SnHfO4 (space group I4_1md) by r2SCAN meta-GGA -> cell length a 6.779 Å, cell length c 6.429 Å, calculated density 8.122 g cm⁻³, average nearest-neighbor distance ⟨dNN⟩ 2.066 Å, shortest nearest-neighbor distance 2.065 Å
B2 RuAl, (110) facet, 10.5 Å slab by AM05 -> density of states within about 0.2 eV of the Fermi energy 0.917 states/eV per atom
LaYTa2O8 (space group C2) by LAK (remark: doubtful: it includes the strain energy of another functional's geometry) -> E_f -3.6 eV/atom
wurtzite SnC, substitutional aluminum impurity at the tin site (Al_Sn), on 1 of 18 sublattice sites by rev-vdW-DF2 -> calculated largest energy gap near the Fermi level 1.100 eV, calculated energy separation between the highest filled and lowest empty states 0.000 eV
K6MnO4 (space group P6_3mc), substitutional indium impurity at the manganese site (In_Mn), on 1 of 4 sublattice sites by DFT (PBEsol) (remark: doubtful: the moment doesn't fit the electron count, so bands are partly filled on this k-mesh) -> total magnetic moment per cell 14.33 μ_B, maximum spin magnetic moment on a single atom 3.582 μ_B
SnF2 (space group Fm-3m), (111) surface, 10.0 Å film by HSE06@PBE -> conduction band minimum below the vacuum level 2.3 eV
MgZnO2 (space group R-3m), (11-20) surface, 6.0 Å film by DFT (PBEsol) -> γ_surf 1.9 J m-2
simple cubic Ge, (001) facet, 8.1 Å slab by DFT (PBE) -> calculated band-gap energy 0.0 eV